When the reactant complex of the gas-phase reaction Al(CH3CH(CH3)O)(CH3)2 + Si(NH2)4 → Al(CH3CH(CH3)O)(CH3)(NH2) + Si(CH3)(NH2)3 (singlet; second reactant: a molecular model of an amino group; surface modeled: silicon nitride) is calculated with ωB97X-D3(BJ), the aluminum–carbon distance for the bond that the reaction cleaves is 1.97 Å, the Al–C Mayer BO (bond cleaved in the reaction) is 1.05, the silicon–nitrogen distance for the bond that the reaction cleaves is 1.80 Å, the Si–N Mayer BO (bond cleaved in the reaction) is 0.92, the Al-N bond distance (bond that forms during the reaction) is 2.05 Å and the Al-N MBO (bond formed on reaction) is 0.55.
When an intermediate of the gas-phase ligand exchange Pt(CH3)3Cp + AlH3 → PtH(CH3)3 + AlH2Cp (singlet, with both the old and the new bonds) is calculated with ωB97X-D3(BJ), the Al-C bond distance (bond that forms during the reaction) is 2.03 Å and the Al-C MBO (bond formed on reaction) is 1.09.
When the transition state of the gas-phase reaction Al(CH3CH(CH3)O)(CH3)2 + SiH3OH → Al(CH3CH(CH3)O)(OSiH3)(CH3) + CH4 (singlet path; second reactant: a molecular model of a lone silanol, in its smallest model; surface modeled: silica) is calculated with ωB97X-D3(BJ), the bond-breaking Al···C distance is 2.10 Å, the Al-C Mayer bond order (breaking bond) is 0.74, the bond-breaking H···O distance is 1.15 Å, the H-O Mayer bond order (breaking bond) is 0.50, the length of the developing aluminum–oxygen bond is 1.89 Å and the Mayer bond order between the bond-forming Al and O atoms is 0.57.
When gaseous AlMe(SH) (name: methyl(sulfanyl)aluminium) is calculated with ωB97X-D3(BJ), the Al–C distance is 1.964 Å, the Al–S distance is 2.197 Å and the C-Al-S bond angle is 115 deg.